First-principles data

Q: What does r2SCAN give for Ga substituting for Ir (site 1 of 2) in NbIr in Pmma (1 in 12) (remark: doubtful: the average over energy may be far from the value at the Fermi level itself, and can even change the other way)?
A: The density of electronic states g(E) within roughly 0.4 eV on either side of the Fermi level is 0.766 states/eV per atom.

Q: What does LDA give for the (001) surface of Na3ScF6 in P21/c (16.2 Å film)?
A: The IP is 7.81 eV.

Task: estimate the rMS-RPBEl result for the (110) surface of ScIrGa2 in Cmcm (7.7 Å film).
Answer: calculated bandgap 0.00 eV

Task: estimate the r²SCAN+rVV10 result for a rhombohedral Pt₂NiAg(112̄0) slab in R3̄m (film thickness 8.2 Å) (remark: doubtful: it includes the strain energy of another functional's geometry).
Answer: surface energy γ 2.24 J/m2

Task: estimate the r²SCAN+D3(BJ) result for a Li_Ag⁰ center in tetragonal LiAgCl₂ in I4̄2d (32-atom simulation cell, with respect to the elemental phases).
Answer: formation enthalpy -3.00 eV

Q: What does LDA give for a tetragonal ScCo₄Sb₂(100) slab in P4₂/mnm (film thickness 10.9 Å)?
A: The magnetic moment per atom is 0.74 μ_B/atom.

Q: What does PET-OMat-S (machine-learned potential) give for monoclinic La₄Co₂Sn₅ in C2/m?
A: The volume per atom is 26.2 A^3/atom.

Q: What does r²SCAN-L give for a La_Sr center in monoclinic SrRh₂As₂ in P2₁/c (substitution level 1/8)?
A: The density of electronic states g(E) within roughly 0.4 eV on either side of the Fermi level is 0.473 states/eV per atom.

Task: estimate the r²SCAN+SOC result for a Pb_In center in orthorhombic Pt₈In₂P in Cmmm (substitution level 1/6) (remark: doubtful: it includes the strain energy of another functional's geometry).
Answer: substitutional energy 1.55 eV

Q: What does r2SCAN give for Ba substituting for Sr in SrBiAs in C2/c (1 in 10) (remark: doubtful: the cells may differ in a second way, such as a distortion that only some of them made, so their differences needn't come from the stated change)?
A: The substitutional energy is -0.22 eV.

Q: What does optPBE-vdW give for a Ge_Si center in tetragonal Ir₃Si in I4/mcm (25% Ge substitution)?
A: The density of electronic states g(E) within roughly 0.4 eV on either side of the Fermi level is 0.657 states/eV per atom.

Experimentally, Sc2O3 (Ia-3) has a band gap of 5.7 eV.
Task: estimate the PBEsol result for cubic Sc₂O₃ in Ia3̄.
Answer: calculated max. energy gap near EF 3.868 eV and calculated energy of the lowest unoccupied state relative to the highest occupied state 3.868 eV

Q: What does GFN1-xTB (tight binding) give for an O_S center (site 1 of 3) in trigonal Ti₃InS₆ in P3̄m1 (substitution level 1/24)?
A: The density of electronic states g(E) within roughly 0.4 eV on either side of the Fermi level is 1.663 states/eV per atom.

Q: What does PBEsol give for a V_Li⁰ center in tetragonal LiCuAl₂Se₄ in I4̄ (64-atom host supercell) (remark: doubtful)?
A: The total spin moment per cell is 0.328 μB and the largest atomic spin magnetic moment is 0.027 μB.

Task: estimate the PBEsol result for a tetragonal TaNb₂Mo₅(100) slab in I4/mmm (film thickness 4.5 Å) (remark: doubtful).
Answer: density of electronic states g(E) within roughly 0.2 eV on either side of the Fermi level 1.325 states/eV per atom

Task: estimate the PET-MAD-S 1.6 (machine-learned potential) result for a Cu_Al⁰ center (next to 2 Al, 4 Cu and 6 Ta) in monoclinic Ta₃WCu₄Al₄ in Cm (36-atom simulation cell, with respect to the elemental phases).
Answer: formation enthalpy 0.93 eV

Task: estimate the PBEsol result for a V_P⁰ center in monoclinic InAl₃N₃P in Pm (32-atom host supercell).
Answer: calculated max. energy gap near EF 1.032 eV and calculated energy of the lowest unoccupied state relative to the highest occupied state 0.000 eV

Experimentally, Sb2S3 (Pnma) has a band gap of 1.62 eV.
Task: estimate the HSE06+D3(BJ) result for stibnite (Sb₂S₃).
Answer: calculated max. energy gap near EF 1.698 eV and calculated energy of the lowest unoccupied state relative to the highest occupied state 1.698 eV

Q: What does r2SCAN give for tetragonal Ti₄BTe₂ in I4/m?
A: The density of electronic states g(E) within roughly 0.4 eV on either side of the Fermi level is 0.807 states/eV per atom.

Task: estimate the r2SCAN result for a V_Ge⁰ center in cubic Yb₄Os₇Ge₆ in Im3̄m (34-atom simulation cell, with respect to the elemental phases) (remark: doubtful).
Answer: formation enthalpy 3.18 eV

Task: estimate the BEEF-vdW result for monoclinic La₂ZnCd₂Ga₂ in Cm (remark: doubtful: it includes the strain energy of another functional's geometry).
Answer: ΔH_mix relative to La₂Zn₃Ga₂ (C2/m) and La₂Cd₃Ga₂ (C2/m) -3.386 meV atom⁻¹

Task: estimate the HSE06 result for hexagonal TiCrIr₆ in P6̄m2.
Answer: density of electronic states g(E) within roughly 0.4 eV on either side of the Fermi level 0.390 states/eV per atom

Task: estimate the HSE06 result for trigonal Ta₃MoN₂ in P3m1.
Answer: density of electronic states g(E) within roughly 0.4 eV on either side of the Fermi level 0.412 states/eV per atom

Q: What does r2SCAN give for the (110) surface of Cs2TaBr6 in Fm-3m (11.3 Å film)?
A: The surface energy γ is 0.12 J/m2.

Q: What does r2SCAN give for an orthorhombic Zr₆Ru₅Pd(001) slab in Immm (film thickness 6.9 Å)?
A: The calculated bandgap is 0.00 eV.

Task: estimate the r2SCAN result for a tetragonal Co₅GaAl₄(110) slab in P4/mmm (film thickness 4.0 Å).
Answer: magnetic moment per atom 0.69 μ_B/atom

Q: What does r²SCAN+SOC give for a Pb_Sn center in fluorite-type PtSn₂ (substitution level 1/16)?
A: The density of electronic states g(E) within roughly 0.4 eV on either side of the Fermi level is 0.329 states/eV per atom.

Task: estimate the PET-OMat-S (machine-learned potential) result for monoclinic V₃SiGe₅ in C2.
Answer: isotropic aggregate VS 3.760 km s⁻¹ and θD^el 507.7 K

Q: What does LDA give for an Au_Ga center in chalcopyrite CuGaS₂ (12.5% Au substitution)?
A: The largest atomic spin magnetic moment is 0.000 μB.

Task: estimate the r²SCAN+rVV10 result for an O_F center in rhombohedral NiRhF₆ in R3̄ (4.17% O substitution).
Answer: total spin moment per cell 13 μB and largest atomic spin magnetic moment 1.824 μB

Q: What does SevenNet-0 (machine-learned potential) give for YTaN2O in Pmc21?
A: The formation enthalpy is -2.00 eV per atom.

Q: What does HSE06 give for a Pb_Sr⁰ center in monoclinic SrPb₂O₂Cl₂ in C2/m (28-atom host supercell)?
A: The calculated max. energy gap near EF is 3.143 eV and the calculated energy of the lowest unoccupied state relative to the highest occupied state is 3.143 eV.